First-principles data

Task: estimate the PBEsol result for Ni5Pt3CoFe3 (space group Pmm2, #25) (+1% (001) biaxial strain).
Answer: maximum distance from Fe to its first-shell neighbors 2.580 angstrom and relative change in the (001) interplanar spacing -1.087 %

Task: estimate the PBE result for Fe4PtNi3 (space group C2/m) (+1% biaxial strain in the (001) plane).
Answer: maximum distance from Fe to its first-shell neighbors 2.654 angstrom and relative change in the (001) interplanar spacing -1.064 %

Task: estimate the PBE result for MnFe4Co2 (space group Fmm2) (+1.6% biaxial strain in the (001) plane).
Answer: maximum distance from Fe to its first-shell neighbors 2.496 angstrom and relative change in the (001) interplanar spacing -1.104 %

Q: What does PBEsol give for PtCo3Fe4 (space group Cmmm, #65) ([010] axis strained uniaxially by -1%)?
A: The maximum distance from Fe to its first-shell neighbors is 2.929 angstrom and the mean transverse strain ε_trans is 0.365 %.

Task: estimate the PBEsol result for MnFePtPd (space group Pmmm).
Answer: maximum distance from Fe to its first-shell neighbors 2.714 angstrom

Q: What does PBEsol give for Mn2FeNi3 (space group Pmmm) (-3% uniaxial strain along [100])?
A: The maximum distance from Fe to its first-shell neighbors is 2.486 angstrom.

Task: estimate the PBEsol result for NiCoFe (space group Imm2, #44) ([010] axis strained uniaxially by +0.5%).
Answer: maximum distance from Fe to its first-shell neighbors 2.485 angstrom and mean transverse strain ε_trans -0.192 %

Q: What does r2SCAN give for FeAu2ScO4 (space group C2/m, #12) (+0.5% (001) biaxial strain)?
A: The maximum distance from Fe to its first-shell neighbors is 2.066 angstrom and the relative change in the (001) interplanar spacing is -0.279 %.